Computed values

[DFT (PBEsol)] Hf2MnRu3 (space group R-3m): energy of formation = -0.38 eV per atom